First-principles data

Na₂LiPSe₄ (100) [I-4, tetragonal], 14.2 Å thick film by PBEsol -> surface formation energy 0.22 J/m2
K3F2Br [Immm], (100) surface, 10.7 Å film by HSE06 -> surface formation energy 0.28 J/m2
IrSbS (010) [Pca2₁, orthorhombic], 6.0 Å thick film by PBEsol -> surface formation energy 1.56 J/m2
UCuAs₂ (100) [P4/nmm, tetragonal], 7.8 Å thick film by PBEsol -> surface formation energy 1.37 J/m2
WB₂ (11-20) [R-3m, rhombohedral], 9.0 Å thick film by BLYP (remark: doubtful: it includes the strain energy of another functional's geometry) -> surface formation energy 2.17 J/m2
YZrCu₂Ga₂ (11-20) [P-6m2, hexagonal], 4.2 Å thick film by vdW-DF2 (remark: doubtful: it includes the strain energy of another functional's geometry) -> surface formation energy 1.16 J/m2
Ti₃S (010) [Cmcm, orthorhombic], 9.2 Å thick film by WC (remark: doubtful: it includes the strain energy of another functional's geometry) -> surface formation energy 2.33 J/m2
B₂CS (110) [I-42d, tetragonal], 10.2 Å thick film by HSE06 -> surface formation energy 1.77 J/m2
MgScGa (10-10) [P-62m, hexagonal], 18.1 Å thick film by HSE06 (remark: doubtful: it includes the strain energy of another functional's geometry) -> surface formation energy 1.50 J/m2
La₃Bi₂Te (001) [Immm, orthorhombic], 13.8 Å thick film by HSE06 (remark: doubtful: it includes the strain energy of another functional's geometry) -> surface formation energy 1.02 J/m2
V₅Cr₃ (110) [P4/mmm, tetragonal], 10.2 Å thick film by HSE12s (remark: doubtful: it includes the strain energy of another functional's geometry) -> surface formation energy 3.04 J/m2
SrLaAu₃ (010) [Cmcm, orthorhombic], 14.3 Å thick film by HSE06 (remark: doubtful: it includes the strain energy of another functional's geometry) -> surface formation energy 0.71 J/m2
Al [I4/mmm], (110) surface, 22.0 Å film by r²SCAN (remark: doubtful: it includes the strain energy of another functional's geometry) -> surface formation energy 1.12 J/m2 [experiment: Al (Fm-3m): mean surface energy 0.98 J/m²]
Pt₄AgZn₅ (110) [P4/mmm, tetragonal], 8.0 Å thick film by HSE06 (remark: doubtful: it includes the strain energy of another functional's geometry) -> surface formation energy 1.54 J/m2
SrW2O6 [C2/m], (010) surface, 4.4 Å film by HSE06 -> surface formation energy 0.96 J/m2
SrRuSi₃ (100) [I4mm, tetragonal], 6.3 Å thick film by r²SCAN -> surface formation energy 1.05 J/m2
hollandite-type MnO₂ (110), 6.9 Å thick film by PET-OMat-S (machine-learned potential) (remark: not the ground state) -> surface formation energy 0.71 J/m2
ScPd5Zn4 [P4/mmm], (110) surface, 4.5 Å film by AM05 (remark: doubtful: it includes the strain energy of another functional's geometry) -> surface formation energy 1.46 J/m2
SrHOBr (010) [C2/m, monoclinic], 8.5 Å thick film by HSE06 -> surface formation energy 0.37 J/m2
Pd₈Si₂S (110) [C2/m, monoclinic], 11.5 Å thick film by TM (remark: doubtful: it includes the strain energy of another functional's geometry) -> surface formation energy 1.82 J/m2
Hf₂ZrNi (110) [P4/mmm, tetragonal], 8.9 Å thick film by mBEEF (remark: doubtful: it includes the strain energy of another functional's geometry) -> surface formation energy 1.64 J/m2
LaSF (11-20) [P-6m2, hexagonal], 16.4 Å thick film by PBEsol -> surface formation energy 0.90 J/m2
Y₃Sn₇ (100) [Cmmm, orthorhombic], 4.4 Å thick film by PBEsol -> surface formation energy 0.89 J/m2
Y₂PtTe (11-20) [R-3m, rhombohedral], 8.2 Å thick film by r²SCAN -> surface formation energy 0.96 J/m2
WTi₂VC₄ (010) [C2/m, monoclinic], 6.0 Å thick film by HSEsol (remark: doubtful: it includes the strain energy of another functional's geometry) -> surface formation energy 3.67 J/m2
ScAl2 [P63/mmc], (10-10) surface, 9.2 Å film by PBEsol -> surface formation energy 1.47 J/m2
Sr₂MnO₃F (100) [P4/nmm, tetragonal], 3.8 Å thick film by PBEsol (remark: not the ground state) -> surface formation energy 0.75 J/m2
Rb2AgTaS4 [Fddd], (010) surface, 10.1 Å film by PBEsol -> surface formation energy 0.24 J/m2
ZrTi₂Fe₃ (110) [P4/mmm, tetragonal], 8.4 Å thick film by PBEsol -> surface formation energy 2.46 J/m2
CaNiSi₂ (11-20) [P6₃/mmc, hexagonal], 3.8 Å thick film by r²SCAN+rVV10 -> surface formation energy 1.41 J/m2
HgC₄N₂H₄Br₂ (100) [C2/m, monoclinic], 17.9 Å thick film by PBEsol -> surface formation energy 0.05 J/m2
VCo4Ga3 [I4/mmm], (100) surface, 6.0 Å film by r²SCAN (remark: doubtful) -> surface formation energy 1.95 J/m2